r²SCAN+rVV10 predicts that the reaction Mo(CO)6 → Mo(CO)5* + CO on OH-terminated α-cristobalite SiO<sub>2</sub>(101) (single silanols, 4.9 OH/nm²) (1.63 nm² supercell) has a Bader charge of the reacting O atom at the transition state of -1.46 e, a Bader charge of the reacting Mo atom at the transition state of 1.46 e and a Bader charge of the reacting C atom at the transition state of 1.13 e.